DFT results

Task: estimate the HSE06 hybrid DFT result for GaHo3O6 (Cmc21, orthorhombic) (remark: 4f levels left out).
Answer: calculated band gap 5.33 eV

Q: What does HSE06 hybrid DFT give for Br8Cd2Cs3In (P-3m1, trigonal)?
A: The calculated band gap is 2.73 eV.

Task: estimate the HSE06 hybrid DFT result for Ba2OTe (P4/nmm, tetragonal).
Answer: calculated band gap 2.61 eV
Measurements on Ba2OTe (P4/nmm) find an optical gap of 3.0 eV (approximate value).

Task: estimate the r2SCAN meta-GGA result for Co2Hf2Ni (Immm, orthorhombic).
Answer: calculated band gap 0.00 eV

Q: What does HSE06 hybrid DFT give for La2O6RuZn (P21/m, monoclinic)?
A: The calculated band gap is 1.86 eV.

Task: estimate the HSE06 hybrid DFT result for GaNb4Se4Te4 (F-43m, cubic).
Answer: calculated band gap 0.79 eV

Q: What does HSE06 hybrid DFT give for Br5Cl2Cu2Rb3 (I4/mmm, tetragonal)?
A: The calculated band gap is 0.00 eV.

Q: What does r2SCAN meta-GGA give for ClP3Zn2 (C2/c, monoclinic)?
A: The calculated band gap is 1.95 eV.

Q: What does r2SCAN+U give for Cs2RbNpF8 (I-4m2)?
A: The calculated band gap is 1.61 eV.

Task: estimate the HSE06 hybrid DFT result for As4Ca3Cu3O16 (C2, monoclinic).
Answer: calculated band gap 3.79 eV

Task: estimate the HSE06 hybrid DFT result for zeta-CFe2.
Answer: calculated band gap 0.00 eV

Task: estimate the r2SCAN+U result for Ba3CaO9Pu2 (P321, trigonal).
Answer: calculated band gap 1.91 eV